Calculated properties

With DFT (r2SCAN), we obtain for the (110) surface of AgGeTaO5 [C2/c] (O termination above AgGe) an energy separation of unfilled surface states below the conduction-band bottom of 0.13 eV and a direction-averaged surface stress (tensile positive) of -0.8 N/m.
Calculations on the (10-10) surface of MgZnMnF6 [P-31c] (half a plane of Mn2F4 termination above MgZnF4) with r2SCAN+U yield an energy separation of unfilled surface states below the conduction-band bottom of 0.13 eV and a direction-averaged surface stress (tensile positive) of -0.4 N/m.
With DFT (r2SCAN), we obtain for the (112) surface of Ba3Zr2O7 [I4/mmm] (Ba (out of BaO) termination above O (out of BaO) and 2 O) an energy separation of unfilled surface states below the conduction-band bottom of 0.29 eV and a direction-averaged surface stress (tensile positive) of 1.0 N/m.
Calculations on the (132) surface of MnFe3O5 [Cmcm] (O (out of FeO) termination above Fe (out of FeO) and O) with r2SCAN+U yield an energy separation of unfilled surface states below the conduction-band bottom of 0.25 eV and a direction-averaged surface stress (tensile positive) of 1.4 N/m.
With r2SCAN+U, we obtain for the (10-10) surface of BaMgNiF6 [P-31c] (Ni (out of MgNi) termination above half a plane of F, half a plane of F, Mg (out of MgNi) and Ba2F4) an energy separation of unfilled surface states below the conduction-band bottom of 1.63 eV and a direction-averaged surface stress (tensile positive) of 0.3 N/m.
Calculations on the (100) surface of pekovite (SrSi2B2O8) (O (out of 3 O) termination above 2 B, 2 O (out of 3 O), 2 O, Sr, 2 O, 2 Si, O, O, 2 Si, 2 O, Sr, 2 O and 3 O) with DFT (r2SCAN) yield an energy separation of unfilled surface states below the conduction-band bottom of 0.38 eV and a direction-averaged surface stress (tensile positive) of 0.4 N/m.
With r2SCAN+rVV10, we obtain for the (100) surface of GaSb (half a plane of Ga termination above Sb) an energy separation of unfilled surface states below the conduction-band bottom of 0.25 eV and a direction-averaged surface stress (tensile positive) of 0.3 N/m.
Calculations on the (100) surface of PbSnS3 [Pnma] (ending in Pb over S (out of SnS), S, Sn (out of SnS), S, Pb and S) with r2SCAN+rVV10 yield an energy separation of unfilled surface states below the conduction-band bottom of 0.21 eV and a direction-averaged surface stress (tensile positive) of 0.4 N/m.